According to PBEsol on r²SCAN+rVV10 geometries, a short-circuited TiN(111)/Hf0.5Zr0.5O2(001)/TiN(111) capacitor with a polar Pca2_1 film and Ti-terminated electrodes (8 cation planes thick, ordered alloy, rock-salt TiN strained to fit the film, abrupt single-domain model, polarization counted from cubic fluorite, with Nb in place of all the outermost cations and 1/2 O added for each outermost cation at its top interface, at the top electrode) (remark: the same calculation in r2SCAN+rVV10 missed its lab check; includes any change in the interface's bonding) has a change in electron Schottky barrier height on polarization reversal (P away from minus toward the electrode) of 0.30 eV.
At the LDA on r²SCAN+rVV10 geometries level, a polar Pca2_1 Hf0.5Zr0.5O2(001) slab between the (110) faces of two molybdenum electrodes shorted together (8 cation planes thick, ordered alloy, bcc Mo strained to fit the film, abrupt single-domain model, polarization counted from cubic fluorite, with 1/2 O added and 1/2 H added for each outermost cation at its top interface, at the top electrode) (remark: the same calculation in r2SCAN+rVV10 missed its lab check; includes any change in the interface's bonding) shows a change in electron Schottky barrier height on polarization reversal (P away from minus toward the electrode) of 0.18 eV.